Simulation summary

hybrid DFT (HSE06) run on N_O defect near the interface between amorphous SiO2 and the amorphous InGaZnO4 beneath it, distance from interface 1 into the amorphous InGaZnO4: 1.3 Å (remark: one site in one model; shallow levels aren't counted; includes a wider rearrangement of the stack; a lower state of another sort isn't counted; its depth differs with its charge) finished: lowest-formation-energy charge state with the Fermi level at the valence band edge of amorphous InGaZnO4 = 7 e, stable charge q with the Fermi energy at the amorphous InGaZnO4 conduction-band edge = -1 e
TASK run on N_O defect near the interface between amorphous Al2O3 and the amorphous InGaZnO4 beneath it, distance from interface 2 into the amorphous InGaZnO4: 0.6 Å (remark: one site in one model; shallow levels aren't counted; includes a wider rearrangement of the stack; a more oxidized form may be more stable; its depth differs with its charge) finished: lowest-formation-energy charge state with the Fermi level at the valence band edge of amorphous InGaZnO4 = 5 e, stable charge q with the Fermi energy at the amorphous InGaZnO4 conduction-band edge = -1 e